## C6H11Cl13N2Zn6 (C2)
r²SCAN+rVV10 shifted to the HSE06 gap results
refractive index in the long-wavelength limit: 1.71
high-frequency dielectric constant: 2.94
optical constant n at 589 nm: 1.74
birefringence in the long-wavelength limit: 0.037
Δn at 589 nm: 0.040
Abbe value: 41

## Sr$_{2}$AuF$_{6}$ (No. 64)
DFT-r2SCAN results
average Bader charge of Sr: 1.73 e
average Bader charge of Au: 1.18 e
average Bader charge of F: -0.77 e

## Co$_{8}$N (No. 225)
DFT-r2SCAN results
C11: 321 GPa
C12: 171 GPa
C44: 122 GPa

## Fe2RuRh9 (P4/mmm)
DFT-r2SCAN results
atomic volume: 13.5 A^3/atom

## PtTi3Te6 (R-3)
DFT-r2SCAN results
average Bader volume of Pt: 21.0 Å3
average Bader volume of Ti: 11.2 Å3
average Bader volume of Te: 32.7 Å3

## AgCuFeF6 (C2/c)
r²SCAN+U results
C11: 87.2 GPa
C12: 54.2 GPa
C13: 33.1 GPa
C22: 106 GPa
C23: 38.5 GPa
C33: 43.5 GPa

## Mg$_{2}$Pd$_{2}$Sn (No. 127)
DFT-r2SCAN results
400–700 nm absorption cross section per volume of a sphere in water in the small-particle limit: 18 μm²/μm³
700–1350 nm absorption cross section per volume of a sphere in water in the small-particle limit: 2.7 μm²/μm³

## NbCuGa2 (P4/mmm)
DFT-r2SCAN results
400–700 nm absorption cross section per volume of a sphere in water in the small-particle limit: 11 μm²/μm³
700–1350 nm absorption cross section per volume of a sphere in water in the small-particle limit: 7.5 μm²/μm³